r²SCAN run on amorphous Co68Y19Al7B6 (remark: a learned potential made the glass; the density missed its lab check) finished: mean coordination by solid-angle shells = 11.755, mean bond length by solid-angle shells = 2.69 Å
r²SCAN run on orthorhombic disilicon dinitride oxide (Cmc21), diffusion of N-site C via N vacancies, q = 0 (remark: Of the many placings with an O atom on a site of N, only 15 close ones were among the starts; Another path has a saddle only 0.10 eV above this one's top, with an r2SCAN gap of just 0.7 eV; Another path has a saddle only 0.19 eV above this one's top, with an r2SCAN gap of just 0.2 eV) finished: migration energy (E_m) parallel to [0 0 1] = 5.52 eV, upper bound on the migration barrier in the (1 0 0) plane = 5.62 eV, upper bound to the energy barrier for migration in three dimensions = 7.83 eV
r²SCAN+rVV10 with HSE06 band edges run on Sn(100)/BiOCl(001) interface finished: electron injection barrier = 0.01 eV
r²SCAN run on Al7Au3Tb (R-3c), 197Au Mössbauer parameters finished: QS(Au) = -0.72 mm/s, Au-site V_zz = -6.10 ×10²¹ V/m², asymmetry parameter of the electric field gradient at Au = 0.86
r²SCAN run on SnHfO4 (Cmmm), V_Hf⁰, hafnium-rich environment finished: defect formation energy without geometry optimisation = 19.43 eV, total moment difference (final − initial) = 2 Bohr magnetons
r²SCAN run on Sc5Gd3O12 (Ia-3d), at 300 kelvin finished: median free path of the heat carriers = 38 nm, κ-weighted median phonon speed = 3.0 km s⁻¹, median relaxation time of heat-carrying phonons = 12 ps
r²SCAN run on BeHgSe2 (I-42d) finished: polaron mass for holes = 0.62 m_0
r²SCAN+U run on tavorite iron fluorosulfate (C2/c), at 300 kelvin finished: phonon thermal conductivity (κ_ph) = 5.0 W/mK, lattice thermal conductivity κ_l in the absence of isotopic disorder = 5.0 W/mK, lattice thermal conductivity of a polycrystal with 100 nm grains = 3.8 W/mK, lattice heat diffusivity = 2.1 mm²/s, heat-capacity-weighted anharmonic linewidth-to-frequency ratio in percent = 2.2
r²SCAN+rVV10 run on YCuS2(100)/GaSb(100) junction finished: work per unit area to separate the interface into two free surfaces = 0.61 J m-2
r²SCAN + SOC run on RuFe2Cr (P4/mmm) finished: orbital magnetic moment of iron with spins along c = 0.064 Bohr magnetons, orbital magnetic moment of ruthenium with spins along c = 0.049 Bohr magnetons, m_L(Fe) with spins along the a direction = 0.062 Bohr magnetons, m_L(Ru) with spins along the a direction = 0.041 Bohr magnetons
G0W0 and the Bethe-Salpeter equation, for the lowest exciton, which may be dark or indirect run on Pb4V2O21Se6 (Fdd2), geometry optimized with r2SCAN finished: theoretical optical gap E_opt = 2.98 eV
HSE06 + SOC run on ZnBaSi (P63/mmc), hole carriers finished: thermopower S with 1e+18 carriers/cm³ at 600 K = 0 uV/K, thermopower S with 1e+20 carriers/cm³ at 600 K = 1 uV/K
r²SCAN run on Ca5Ge2P (I4/mcm) finished: magnetic moment = 0.00 μB/atom
r²SCAN + SOC run on ZrLa2S5 (Pnma) finished: undoped electrical conductivity over relaxation time at 600 K = 3.8e-06 ×10¹⁸ per Ω m s
r²SCAN with HSE06 band edges run on Hf4CaSr3O12 (Pm), F_O, Wyckoff site 1b, x = 0.07, y = 0.5, z = 0.51, growth conditions minimizing the defect formation energy (remark: further charges may be stable) finished: defect formation energy with E_F halfway between the VBM and CBM = -0.94 eV
r²SCAN run on La2GdAuO6 (P-1), 197Au Mössbauer spectrum finished: QS(Au) = 1.38 mm/s, Au-site V_zz = 12.9 ×10²¹ V/m², asymmetry parameter of the electric field gradient at Au = 0.15